DFT results

Formula & Symmetry & System & Theory & Remark & Result \\
\hline
TiPdAl & P63/mmc & - & r2SCAN+rVV10 & - & enthalpy of formation -0.69 eV/atom \\
Cu2STe & I-42d & - & DFT (LDA) & - & DOS within ~0.2 eV of EF 0.678 states/eV per atom \\
In4Al3Sb6As & R3m & - & PET-OMAD-S (machine-learned potential) & - & G_Hill 22.30 GPa; E_Hill 57.69 GPa; C11 78.74 GPa; C12 30.05 GPa; C13 28.57 GPa; C33 87.51 GPa \\
SrYAgSe3 & Cmcm & - & PET-OMAD-S (machine-learned potential) & - & mean atomic volume 24.6 Å³/atom \\
Sn5GeSi3C3 & P31m & - & PET-OMat-S (machine-learned potential) & - & mean atomic volume 21.1 Å³/atom \\
SnH4 & C2/c & - & HSE06+D3 & - & computed lowest direct bandgap 6.743 eV \\
V2CuCS2 & P3m1 & - & DFT-PBEsol & doubtful & bulk resistivity at room temperature 107.5 μΩ-cm \\
MgZr3P & Pm-3m & - & MACE-MPA-0 (machine-learned potential) & - & frequency of the lowest Γ-point optical mode (negative values denote imaginary frequencies) 40.74 cm^-1 \\
Cs2RbMg3H9 & R-3m & -3% [11-20] uniaxial strain, lateral dimensions fixed & DFT-HSE06 & - & mean nearest-neighbor separation 2.194 angstrom; shortest Rb–neighbor distance in the first coordination shell 2.984 angstrom; maximum distance from Rb to its first-shell neighbors 3.167 angstrom \\
LiLuC2O6 & R-3 & - & DFT-HSE06 & - & computed lowest direct bandgap 7.103 eV \\
SrCaPt2Ga & Imm2 & -1.5% isotropic strain within the (010) plane & DFT-HSE06 & - & DOS within ~0.2 eV of EF 0.282 states/eV per atom; elastic strain energy 4.829 meV atom⁻¹; average in-plane stress (tensile positive) -2.295 GPa \\
Mg2SeTe & R-3m & at 1 GPa & DFT-PBEsol & - & mean atomic volume 22.6 Å³/atom \\